Calculated properties

Zr4GaGe3 in Pm; r²SCAN; n(Zr 4d) per atom summed over filled states: 3.1; mean energy of the filled zirconium 4d states measured from the Fermi level: -2.07 eV; n(Ga 4s) per atom summed over filled states: 1.1; mean energy of the filled gallium 4s states measured from the Fermi level: -6.93 eV; n(Ga 4p) per atom summed over filled states: 2.3; mean energy of the filled gallium 4p states measured from the Fermi level: -2.93 eV
LaCoN₃ in C2/m; r²SCAN; n(La 5d) per atom summed over filled states: 1.5; DOS-weighted average of E − E_VBM over occupied La 5d states: -3.21 eV; n(La 4f) per atom summed over filled states: 0.2; DOS-weighted average of E − E_VBM over occupied La 4f states: -2.28 eV; n(Co 3d) per atom summed over filled states: 7.5; DOS-weighted average of E − E_VBM over occupied Co 3d states: -1.93 eV
Y₃Au₄Ga₇ in C2/m; r²SCAN; n(Y 4d) per atom summed over filled states: 2.1; mean energy of the filled yttrium 4d states measured from the Fermi level: -2.67 eV; n(Au 5d) per atom summed over filled states: 9.5; mean energy of the filled gold 5d states measured from the Fermi level: -5.52 eV; n(Ga 4s) per atom summed over filled states: 1.2; mean energy of the filled gallium 4s states measured from the Fermi level: -6.75 eV
NaTlIn₂Br₈ in R32; r2SCAN+rVV10; n(Br 4p) per atom summed over filled states: 5.4; DOS-weighted average of E − E_VBM over occupied Br 4p states: -1.29 eV
Rb₂NiAs₂ in Cmcm; r2SCAN+rVV10; n(As 4p) per atom summed over filled states: 4.0; DOS-weighted average of E − E_VBM over occupied As 4p states: -3.00 eV
CrRuRh₄ in C2/m; r²SCAN; n(Cr 3d) per atom summed over filled states: 4.9; mean energy of the filled chromium 3d states measured from the Fermi level: -2.29 eV; n(Ru 4d) per atom summed over filled states: 7.2; mean energy of the filled ruthenium 4d states measured from the Fermi level: -3.00 eV; n(Rh 4d) per atom summed over filled states: 8.2; mean energy of the filled rhodium 4d states measured from the Fermi level: -3.08 eV
BaGeTe3 in C2/m; r2SCAN+rVV10; n(Ba 5p) per atom summed over filled states: 6.0; DOS-weighted average of E − E_VBM over occupied Ba 5p states: -13.44 eV; n(Ge 4s) per atom summed over filled states: 1.4; DOS-weighted average of E − E_VBM over occupied Ge 4s states: -9.31 eV; n(Ge 4p) per atom summed over filled states: 2.5; n(Te 5s) per atom summed over filled states: 1.8
TiPdPtCu in I-4m2; r²SCAN; n(Ti 3d) per atom summed over filled states: 2.8; mean energy of the filled titanium 3d states measured from the Fermi level: -2.61 eV; n(Pd 4d) per atom summed over filled states: 9.2; mean energy of the filled palladium 4d states measured from the Fermi level: -3.74 eV; n(Pt 5d) per atom summed over filled states: 9.0; mean energy of the filled platinum 5d states measured from the Fermi level: -3.90 eV
Y₂IrPtGa₄ in Amm2; r²SCAN; n(Ga 4s) per atom summed over filled states: 1.1; mean energy of the filled gallium 4s states measured from the Fermi level: -6.79 eV; n(Ga 4p) per atom summed over filled states: 2.2; mean energy of the filled gallium 4p states measured from the Fermi level: -3.13 eV
BaFeF5 in C2/c; r2SCAN+U; n(Ba 5p) per atom summed over filled states: 6.0; DOS-weighted average of E − E_VBM over occupied Ba 5p states: -9.43 eV; n(Fe 3d) per atom summed over filled states: 5.5; DOS-weighted average of E − E_VBM over occupied Fe 3d states: -5.23 eV; n(F 2p) per atom summed over filled states: 5.7; DOS-weighted average of E − E_VBM over occupied F 2p states: -2.23 eV
Ti₅Sn₃Si in P6₃/mcm; r²SCAN; n(Si 3p) per atom summed over filled states: 3.0; mean energy of the filled silicon 3p states measured from the Fermi level: -3.52 eV
Cs₂MnBr₂Cl₄ in I4/mmm; r2SCAN+U+rVV10; n(Cl 3p) per atom summed over filled states: 5.5; DOS-weighted average of E − E_VBM over occupied Cl 3p states: -1.87 eV